formula & case & theory & remark & transition level above valence band of amorphous HfO2 (+3/+2) [eV] \\
\hline
O vacancy plus added NH near the interface between amorphous HfO$_2$ and the amorphous SiO$_2$ beneath it & 1.2 angstroms inside the HfO$_2$ (amorphous) from interface 1 & HSE06 hybrid DFT & one site in one model; a metastable level; the passivant doesn't stay bonded at the defect; includes a wider rearrangement of the stack; this method missed its lab check & 2.20 \\